amorphous SiBCN network in which 8% of the atoms are hydrogen (simulation cell Si28B24N54C8H10), reaction B-C + CH3OH → B-OCH3 + H-C of one molecule with one B-C bond, at one 1.6 Å bond picked as typical, with the attacked B bonded to 2 N and 1 C, and the leaving C to 2 B and 2 Si at angles of 92°, 118° and 121° to the bond, with the molecule beside it, before it reacts / r2SCAN+rVV10 (remark: the glass is a bond-switching model; other bonds change too) / net Bader charge of the boron atom under attack 2.13 e / Bader charge on the leaving C atom -2.62 e / partial charge (Bader) on the molecule's O -1.27 e / net atomic charge of the transferred H from Bader analysis 0.65 e